Computed values

compound  space group  system  functional  result
In2NSn  P63/mmc, hexagonal  -  HSE06  density of states within about 0.2 eV of the Fermi energy 0.408 states/eV per atom
TiAuZn2  P4/mmm  -  SCAN+rVV10  density of states within about 0.2 eV of the Fermi energy 0.791 states/eV per atom; ⟨v_F⟩ 4.105 10⁵ m/s
CoPdNi  Imm2  +1.6% biaxial strain in the (001) plane  SOGGA  density of states within about 0.2 eV of the Fermi energy 0.944 states/eV per atom; ⟨v_F⟩ 3.179 10⁵ m/s; spin polarization near E_F -69.00 %; maximum local spin moment 1.880 Bohr magnetons; energy difference ΔE with respect to the unstrained lattice 6.884 meV/atom; avg. in-plane stress (+ = tension) 5.800 GPa
Co3Mo2Si4  Imm2, orthorhombic  +1.2% biaxial strain parallel to (001)  r²SCAN  density of states within about 0.2 eV of the Fermi energy 0.736 states/eV per atom; energy difference ΔE with respect to the unstrained lattice 4.107 meV/atom; avg. in-plane stress (+ = tension) 4.146 GPa
Cu3SbS4  P-43m  -3% biaxial strain in the (110) plane  SOGGA  density of states within about 0.2 eV of the Fermi energy 0.234 states/eV per atom
CuPdPtV  F-43m, cubic  -  HSE12s  density of states within about 0.2 eV of the Fermi energy 0.625 states/eV per atom; ⟨v_F⟩ 3.011 10⁵ m/s
MnAgGa2  P4/mmm  -  MS2  density of states within about 0.2 eV of the Fermi energy 0.300 states/eV per atom; ⟨v_F⟩ 5.409 10⁵ m/s; spin polarization near E_F 12.64 %; maximum local spin moment 2.273 Bohr magnetons
NSnTi2  P63/mmc, hexagonal  -  SCAN  density of states within about 0.2 eV of the Fermi energy 0.726 states/eV per atom
Ag2Co3Mo2  R3m, rhombohedral  with the lattice vectors of Ti2Co3Ag2  r²SCAN  density of states within about 0.2 eV of the Fermi energy 0.786 states/eV per atom; spin polarization near E_F -25.06 %; maximum local spin moment 2.055 Bohr magnetons
CrIr3  Pm-3m, cubic  -  BLYP  density of states within about 0.2 eV of the Fermi energy 0.741 states/eV per atom; ⟨v_F⟩ 5.660 10⁵ m/s; spin polarization near E_F 40.36 %; maximum local spin moment 1.786 Bohr magnetons
Ta7Pt  I4/mmm  -  PBEsol  density of states within about 0.2 eV of the Fermi energy 0.686 states/eV per atom
D022 niobium trialuminide  I4/mmm, tetragonal  [100], [001] shear strain component = +2.25%  MGGAC  density of states within about 0.2 eV of the Fermi energy 0.148 states/eV per atom